DFT results

| compound | system | theory | remark | electron-impact TICS at 8 eV [Å²] | electron-impact TICS at 10 eV [Å²] | electron-impact TICS at 12 eV [Å²] | electron-impact TICS at 15 eV [Å²] | electron-impact TICS at 20 eV [Å²] | electron-impact TICS at 30 eV [Å²] |
|---|---|---|---|---|---|---|---|---|---|
| gaseous AlMe(PH3) | name: methyl(phosphine)aluminium | binary-encounter-Bethe (BEB) theory on Hartree-Fock orbitals with an ωB97M-V threshold | not checked against measurements | 0.448 | 1.44 | 2.42 | 3.96 | 6.94 | 10.3 |